Computed values

RhAl₆Ge₂ (P31m), V_Ge×, simulation box of 54 atoms | OFR2 | density of states within about 0.4 eV of the Fermi level: 0.254 states/eV per atom
Fe₄Pt₃Pd (P4/mmm), Pt_Fe×, simulation box of 32 atoms | r2SCAN+rVV10 | density of states within about 0.4 eV of the Fermi level: 0.609 states/eV per atom | spin polarisation near the Fermi level: -53.63 % | net spin moment of the cell: 54.44 μB | largest spin moment on one atom: 3.355 μB
Sr₂Ag₅Zn₅ (Pmmm), Zr_Sr (next to 10 Ag and 8 Zn), substitution level 1/4 | HSE06 | density of states within about 0.4 eV of the Fermi level: 0.415 states/eV per atom
Sn₃Si₃CGe₅ (Cm), V_Sn× (next to 1 C), simulation box of 36 atoms | r2SCAN-L | density of states within about 0.4 eV of the Fermi level: 0.193 states/eV per atom
In₂AlSb₃ (Cmc2₁), Zn_Al, substitution level 1/4 | r²SCAN | density of states within about 0.4 eV of the Fermi level: 0.296 states/eV per atom
Ca3Sc2HfAs6 (C2/m) | r²SCAN | density of states within about 0.4 eV of the Fermi level: 0.399 states/eV per atom
ScPtPdNi (Pmmm), Pt_Sc×, simulation box of 32 atoms | PBEsol | density of states within about 0.4 eV of the Fermi level: 0.931 states/eV per atom | spin polarisation near the Fermi level: -11.37 % | net spin moment of the cell: 2.09 μB | largest spin moment on one atom: 0.199 μB
ordered ZrIn₀.₅Ga₀.₅ (P4/mmm) | r2SCAN-L | density of states within about 0.4 eV of the Fermi level: 0.590 states/eV per atom
MnRuIrGa (R3m), Ru_Ga×, simulation box of 32 atoms | r²SCAN | density of states within about 0.4 eV of the Fermi level: 0.520 states/eV per atom | spin polarisation near the Fermi level: 4.51 % | net spin moment of the cell: 1.917 μB | largest spin moment on one atom: 3.611 μB
Pt3Ni4 (R-3m), Ir substituting for Pt (next to 3 Ni and 9 Pt), 16.7% Ir | PBEsol | density of states within about 0.4 eV of the Fermi level: 1.523 states/eV per atom | spin polarisation near the Fermi level: -41.29 % | net spin moment of the cell: 5.576 μB | largest spin moment on one atom: 0.725 μB
Ti₂TaSi₆ (C222) | HSE03 | density of states within about 0.4 eV of the Fermi level: 0.253 states/eV per atom
MgScZnIn (F-43m) | HSE06 | density of states within about 0.4 eV of the Fermi level: 0.338 states/eV per atom
NiSe₂ (nickel diselenide) (I4₁/amd) | HSE03 | density of states within about 0.4 eV of the Fermi level: 0.298 states/eV per atom
SrGa6 (P4/mmm), neutral Ga vacancy (3-fold site), 28-atom cell | HSE06 | density of states within about 0.4 eV of the Fermi level: 0.245 states/eV per atom
Mg₄CoRh₃Si₂ (Amm2) | vdW-DF-cx | density of states within about 0.4 eV of the Fermi level: 0.460 states/eV per atom
La5Si2Sb (Fmmm), Ga substituting for Si, 1 in 8 | SOGGA | density of states within about 0.4 eV of the Fermi level: 1.171 states/eV per atom